Simulation summary

According to rev-vdW-DF2, the (10-10) facet of hcp Pb (14.9 Å slab) has a density of states within about 0.2 eV of the Fermi energy of 0.491 states/eV per atom.

At the DFT-PBEsol level, the (001) surface of NbO2 (C2/m) (6.3 Å film) shows a density of states within about 0.2 eV of the Fermi energy of 0.413 states/eV per atom.

At the DFT-PBE level, the (100) facet of zirconium platinum germanide (ZrPtGe2) (#31) (6.2 Å slab) shows a density of states within about 0.2 eV of the Fermi energy of 0.503 states/eV per atom.

At the revPBE level, the (111) facet of fcc Ru (8.7 Å slab) shows a density of states within about 0.2 eV of the Fermi energy of 1.620 states/eV per atom.